DFT results

crystal  symmetry  case  theory  elastic strain energy [meV per atom]  average in-plane normal stress (+ tensile, − compressive) [GPa]
AlGa3Li4O8  P1  ε_biax = +1.2% in the (001) plane  PBEsol  1.357  2.006